1. WCl5 surface species on an WSi2(112) slab (tetragonal, Si-terminated): r2SCAN+rVV10//rev-vdW-DF2 (remark: the same calculation in rev-vdW-DF2 missed its lab check on binding energies) G_ads (harmonic), 10 Pa, 200 °C -1.75 eV, G_ads (harmonic), 10 Pa, 300 °C -1.46 eV, G_ads (harmonic), 10 Pa, 400 °C -1.18 eV
2. polar orthorhombic (Pca21) Hf0.5Zr0.5O2 with La on 12.5% of the cation sites and W on 6.25% of the cation sites, zero stress, single Hf13Zr13La4W2O64 SQS, single domain, axis 1 ∥ long axis, axis 3 ∥ P (fluorite reference): DFT-HSE06 (remark: not checked against measurements) piezoelectric charge constant d33 -3.9 pm/V, piezoelectric charge constant d31 -17.4 pm/V, piezoelectric charge constant d32 1.9 pm/V, piezoelectric charge constant d15 -8.4 pm/V, piezoelectric charge constant d24 4.2 pm/V, d33,f (clamped film, along c) -5.86 pm/V